formula & case & functional & remark & log10 of the net rate per site in s⁻¹, ignoring competing reactions (250 °C) & log10 of the net rate per site in s⁻¹, ignoring competing reactions (400 °C) & log10 of the net rate per site in s⁻¹, ignoring competing reactions (550 °C) \\
\hline
amorphous SiO$_{2}$ surface bearing 4.1 OH groups per nm² & reaction MoOF4 → MoOF3* + F* at a full inhibitor layer of acetic acid (bound by AcOH + OH* → C2H3O2* + H2O; 3.4 per nm²), less one molecule per cell,, 1.45 nm² supercell, gas pressure 10 Pa & transition-state theory on rev-vdW-DF2//r2SCAN+rVV10 & not checked against measurements; one patch of a glass that a learned potential made; the product can fall back, so it assumes a further step that takes 1 s; the slab has a lower form; with estimated vibrations & -16.1 & -15.7 & -15.3 \\